Our DFT code (r2SCAN) gives potassium-doped SnSe with a dopant concentration of 10^20.3 cm⁻³, grown at 600 °C and anion share 1 a log10 of the free hole concentration p in cm⁻³ of 20.39, an acceptor depth of 0.00177 eV, a base-10 logarithm of the compensating charge per cubic centimeter of 16.37, a decimal logarithm of the solubility in atoms per cubic centimetre of 19.03 and a chemical-potential supersaturation of 0.268 eV.

Our DFT code (r2SCAN) predicts that GaAs grown in a hydrogen ambient (10^−1 bar, 475 °C, anion share 0.5) with Zn at a doping level of 10^19.6 cm⁻³ and given a post-growth anneal at 475 °C has a log10 of the free hole concentration p in cm⁻³ of 19.60, an acceptor depth of 0.0222 eV and a chemical-potential supersaturation of -0.200 eV.

HSE (33% exact exchange) defect energies in mass action predicts that GaSb, doped with 10^19.7 cm⁻³ Ge, grown at 550 °C with anion share 0.22 and 10^−2.5 bar of hydrogen, annealed at 375 °C has a log10 of the free hole concentration p in cm⁻³ of 19.70, a base-10 logarithm of the compensating charge per cubic centimeter of 17.44, a decimal logarithm of the solubility in atoms per cubic centimetre of 19.93 and a chemical-potential supersaturation of -0.0908 eV.

HSE06 defect energies in mass action predicts that cadmium-doped GaSe with a dopant concentration of 10^17.6 cm⁻³, grown at 750 °C and anion share 0.9 has a log10 of the free hole concentration p in cm⁻³ of 16.14, a base-10 logarithm of the compensating charge per cubic centimeter of 15.3, a decimal logarithm of the solubility in atoms per cubic centimetre of 16.92 and a chemical-potential supersaturation of 0.255 eV.

Our DFT code (r2SCAN) predicts that a 4H-SiC crystal grown in hydrogen (10^−1 bar, 2100 °C, anion share 1) with Sc incorporated at 10^16.7 cm⁻³ (remark: hydrogen from H2 or its compound with the anion, whichever gives it the lower chemical potential) has a log10 of the free hole concentration p in cm⁻³ of 15.06, an acceptor depth of 0.357 eV and a chemical-potential supersaturation of -0.706 eV.

VASP (PBEsol with hybrid band edges) gives SnS, doped with 10^20.11 cm⁻³ Na, grown at 500 °C with anion share 1 a log10 of the free hole concentration p in cm⁻³ of 20.11, an acceptor depth of 0.00140 eV, a base-10 logarithm of the compensating charge per cubic centimeter of 15.3, a decimal logarithm of the solubility in atoms per cubic centimetre of 20.23 and a chemical-potential supersaturation of -0.0488 eV.

VASP (PBEsol) gives GaAs, doped with 10^15.8 cm⁻³ Be, grown at 875 °C with anion share 0.5 a log10 of the free hole concentration p in cm⁻³ of 16.47, a base-10 logarithm of the compensating charge per cubic centimeter of 13.56 and a chemical-potential supersaturation of -1.70 eV.

VASP (PBEsol with hybrid band edges) predicts that selenium-doped CuI with a dopant concentration of 10^16 cm⁻³, grown at 350 °C and anion share 0.69 has a log10 of the free hole concentration p in cm⁻³ of 19.05, a base-10 logarithm of the compensating charge per cubic centimeter of 18.18, a decimal logarithm of the solubility in atoms per cubic centimetre of 17.27 and a chemical-potential supersaturation of -0.0789 eV.